Compound & System & Theory & Shortest adsorbate-to-substrate C–Ru bond distance [Å] & Shortest adsorbate-to-substrate O–Ru bond distance [Å] & r$_{max}$(C–H), adsorbate-internal bonds [Å] & Internal C-C bond length of the adsorbate [Å] & Carbon–oxygen bond length in the adsorbate [Å] & Oxygen–hydrogen bond length in the adsorbate [Å] \\
\hline
CH$_2$CH$_2$OH adsorbed on the Ru(0001) surface at an ethylbenzene precoverage of 1.3 nm⁻² & 1.59 nm² cell, PhEt: ethylbenzene & rev-vdW-DF2 & 2.17 & 2.26 & 1.11 & 1.51 & 1.47 & 0.98 \\